1. the gas-phase reaction LaCp2(nPr) → LaCp2 + nPr: PBE0-D3(BJ) La-C bond length to the leaving ligand in the reactant 2.491 angstrom, cumulative Wiberg-Mayer bond order of the leaving ligand to the remaining fragment 0.75, k_rel (relaxed force constant) of the bond undergoing dissociation 115 N/m, Bader charge of the leaving ligand in the reactant -0.58 e, electronic bond dissociation energy without fragment relaxation 294 kJ mol⁻¹
2. the gas-phase reaction LaCp2Et → LaCp2 + Et: PBE0-D3(BJ) La-C bond length to the leaving ligand in the reactant 2.484 angstrom, cumulative Wiberg-Mayer bond order of the leaving ligand to the remaining fragment 0.77, k_rel (relaxed force constant) of the bond undergoing dissociation 119 N/m, Bader charge of the leaving ligand in the reactant -0.58 e, electronic bond dissociation energy without fragment relaxation 289 kJ mol⁻¹
3. gas-phase reaction LaCp2(iPr) → LaCp2 + iPr: PBE0-D3(BJ) La-C bond length to the leaving ligand in the reactant 2.474 angstrom, cumulative Wiberg-Mayer bond order of the leaving ligand to the remaining fragment 0.75, k_rel (relaxed force constant) of the bond undergoing dissociation 127 N/m, Bader charge of the leaving ligand in the reactant -0.56 e, electronic bond dissociation energy without fragment relaxation 267 kJ mol⁻¹
4. gas-phase reaction La(nPr)3 → La(nPr)2 + nPr: PBE0-D3(BJ) La-C bond length to the leaving ligand in the reactant 2.472 angstrom, cumulative Wiberg-Mayer bond order of the leaving ligand to the remaining fragment 0.80, k_rel (relaxed force constant) of the bond undergoing dissociation 121 N/m, Bader charge of the leaving ligand in the reactant -0.61 e, electronic bond dissociation energy without fragment relaxation 307 kJ mol⁻¹